First-principles data

| crystal | symmetry | case | method | remark | result | expt. |
|---|---|---|---|---|---|---|
| Sc2Mg | Cmcm | - | HSE | - | mean atomic volume 24.0 A^3/atom | - |
| FeTe | P63/mmc | on the lattice of PdTe | PBEsol+SOC | - | density of states N(E) averaged over approximately EF ± 0.2 eV 1.547 states/eV per atom; largest local magnetic moment (spin contribution) 2.468 Bohr magnetons; maximum absolute local orbital moment 0.102 Bohr magnetons | unstrained FeTe (P4/nmm): ordered moment = 2 μB (for Fe, approximate, slightly off-stoichiometric) |
| NaLa2TaO6 | P21/c | - | r²SCAN | without LO-TO splitting | highest-frequency Γ mode without LO–TO splitting 737 cm⁻¹ | - |
| calcium scandium gallium telluride (Ca2Sc3GaTe8) | Pm | on the lattice of Ca2Al3GaTe8 | GGA-PBEsol | - | calculated Eg^dir 0.883 eV | - |
| ordered Sn0.5Ge0.5S0.75Se0.25 | Cm | - | GGA-PBEsol | without LO-TO splitting | highest-frequency Γ mode without LO–TO splitting 229 cm⁻¹ | - |
| intermetallic Y2InCu3 | P4mm | - | PET-OMat-S (machine-learned potential) | - | lowest Γ-point phonon frequency excluding acoustic modes (imaginary reported as negative) 68.20 cm⁻¹ | - |
| MgYNS | P4/mmm | - | GGA-PBEsol | - | Debye temperature from elastic wave velocities 577.4 K | - |
| AgBi2PO6 | P2/m | - | GGA-PBEsol | - | mean atomic volume 14.0 A^3/atom | - |
| HfZr2S5Se | P3m1 | - | rVV10 | - | formation energy per atom -1.63 eV/atom | - |
| intermetallic Y2AgSn | Amm2 | - | r²SCAN | - | electron-phonon mass enhancement parameter λ 0.219; electron mean free path (EMFP) at 300 K 7.131 nm | - |
| intermetallic Zr2Cd3 | P4/nmm | - | HSE12s | - | mean atomic volume 21.8 A^3/atom | - |
| BSi2As | I-42d | -0.75% biaxial strain in the (001) plane | HSE | - | calculated Eg^dir 0.620 eV; energy difference ΔE with respect to the unstrained lattice 1.376 meV atom⁻¹; avg. in-plane stress (+ = tension) -1.838 GPa | - |
| SnO2 | I-4 | - | GGA-PBEsol | without LO-TO splitting | highest-frequency Γ mode without LO–TO splitting 812 cm⁻¹ | SnO2 (rutile, P42/mnm): highest zone-centre phonon = 776 cm⁻¹ (single crystal, B2g, Raman) |
| ordered Sc2S2Te0.5Se0.5 | C2/m | - | PET-MAD-S 1.6 (machine-learned potential) | - | bulk modulus K 53 GPa | - |
| intermetallic Mg2ScCu | I4/mmm | - | HSE | without LO-TO splitting | highest-frequency Γ mode without LO–TO splitting 256 cm⁻¹ | - |
| ScBiS2 | C2/c | - | WC | - | density of states N(E) averaged over approximately EF ± 0.2 eV 0.134 states/eV per atom | - |
| ordered Cd0.25Zn0.75O | P-4m2 | - | DFT-LDA | without LO-TO splitting | highest-frequency Γ mode without LO–TO splitting 541 cm⁻¹ | - |
| magnesium yttrium nitride (Mg2YN) | R-3m | - | HSE | - | Debye temperature from elastic wave velocities 334.4 K | - |
| ZrCoCuZn | F-43m | - | rSCAN | - | net magnetization 0.42 Bohr magnetons per atom | - |
| strontium niobium oxide (SrNbO3) | R-3c | - | HSE | - | density of states N(E) averaged over approximately EF ± 0.4 eV 0.222 states/eV per atom | - |
| Pb2Se3S | Pm | - | r²SCAN | - | mean atomic volume 30.4 A^3/atom | - |
| MgScZn4 | Pmmm | - | r²SCAN | - | density of states N(E) averaged over approximately EF ± 0.2 eV 0.376 states/eV per atom; G_Hill 46.61 GPa; E_Hill 115.9 GPa; Poisson's ratio (Hill) 0.243; vL (polycrystal) 5.022 km/s; transverse wave speed cT in a polycrystalline solid 2.925 km/s | - |
| Y2SeS2 | C2/m | - | GGA-PBEsol | - | electron band mass 0.39 m₀ | - |
| SrZrAs2O8 | C2/m | at 4 GPa | GGA-PBEsol | - | mean atomic volume 13.8 A^3/atom | - |